First-principles data

C in Fd-3m, Mg on C's site next to interstitial H, charge +1, Cs but nearly C3v symmetry, atom: the defect's H, with 1 C and 1 Mg as neighbours
functional: r²SCAN
∠C–H–Mg: 175 deg